Calculations on Rb3Sr2PaSe6 [C2/m] with r2SCAN+rVV10 shifted to the HSE06 gap yield a refractive index at long wavelengths of 2.13, an electronic permittivity of 4.53, a refractive index at 589 nm of 2.25, a birefringence at long wavelengths of 0.053, a birefringence at 589 nm of 0.074 and a Abbe number of 11.
Calculations on Cs3NaHg2Cl8 [P-3m1] with r2SCAN+rVV10 shifted to the HSE06 gap yield a refractive index at long wavelengths of 1.71, an electronic permittivity of 2.92, a refractive index at 589 nm of 1.74, a birefringence at long wavelengths of 0.068, a birefringence at 589 nm of 0.073 and a Abbe number of 28.
With r2SCAN shifted to the HSE06 gap, we obtain for CsP4H7 [P1] a refractive index at long wavelengths of 1.95, an electronic permittivity of 3.81, a refractive index at 589 nm of 2.05, a birefringence at long wavelengths of 0.175, a birefringence at 589 nm of 0.212 and a Abbe number of 12.
Calculations on SrSn2F6 [C2/c] with r2SCAN shifted to the HSE06 gap yield a refractive index at long wavelengths of 1.75, an electronic permittivity of 3.06, a refractive index at 589 nm of 1.79, a birefringence at long wavelengths of 0.083, a birefringence at 589 nm of 0.106 and a Abbe number of 23.
Calculations on Tl2CeU3O12 [R-3m] with r2SCAN shifted to the HSE06 gap + SOC yield a refractive index at long wavelengths of 2.05, an electronic permittivity of 4.18, a refractive index at 589 nm of 2.13, a birefringence at long wavelengths of 0.044, a birefringence at 589 nm of 0.042 and a Abbe number of 16.
With r2SCAN+rVV10 shifted to the HSE06 gap, we obtain for ErBiI6 [C2] a refractive index at long wavelengths of 2.32, an electronic permittivity of 5.40, a refractive index at 589 nm of 2.49, a birefringence at long wavelengths of 0.054, a birefringence at 589 nm of 0.074 and a Abbe number of 10.
With r2SCAN+rVV10 shifted to the HSE06 gap, we obtain for C14H12N2O2 [Pc] a refractive index at long wavelengths of 1.90, an electronic permittivity of 3.61, a refractive index at 589 nm of 2.04, a birefringence at long wavelengths of 0.311, a birefringence at 589 nm of 0.412 and a Abbe number of 6.6.
With r2SCAN+rVV10 shifted to the HSE06 gap, we obtain for RbMgScSe3 [P2_1/m] a refractive index at long wavelengths of 2.23, an electronic permittivity of 4.99, a refractive index at 589 nm of 2.38, a birefringence at long wavelengths of 0.136, a birefringence at 589 nm of 0.194 and a Abbe number of 10.
Calculations on CeCr3(BO3)4 [R32] with r2SCAN+U shifted to the HSE06 gap yield a refractive index at long wavelengths of 1.89, an electronic permittivity of 3.56, a refractive index at 589 nm of 1.92, a birefringence at long wavelengths of 0.073, a birefringence at 589 nm of 0.076 and a Abbe number of 41.
Calculations on Sr(H2PO4)2 [P1] with r2SCAN+rVV10 shifted to the HSE06 gap yield a refractive index at long wavelengths of 1.57, an electronic permittivity of 2.47, a refractive index at 589 nm of 1.58, a birefringence at long wavelengths of 0.051, a birefringence at 589 nm of 0.052 and a Abbe number of 89.
Calculations on C11H17ClO3Pd [P-1] with r2SCAN+rVV10 shifted to the HSE06 gap yield a refractive index at long wavelengths of 1.70, an electronic permittivity of 2.90, a refractive index at 589 nm of 1.74, a birefringence at long wavelengths of 0.100, a birefringence at 589 nm of 0.127 and a Abbe number of 26.
With r2SCAN shifted to the HSE06 gap, we obtain for PbCeF6 [P2/c] a refractive index at long wavelengths of 1.80, an electronic permittivity of 3.23, a refractive index at 589 nm of 1.86, a birefringence at long wavelengths of 0.070, a birefringence at 589 nm of 0.090 and a Abbe number of 14.